Calculated properties

## calcium cobalt phosphide CaCo2P2 in P4/nmm, (1 0 0) surface, 11.5 Å film
BEEF-vdW results
work function: 4.06 eV